Calculated properties

* isolated Pt adatom on Ni(111) under 1.5% biaxial tensile strain: RPBE energy in the hcp hollow less that in the fcc hollow 0.032 eV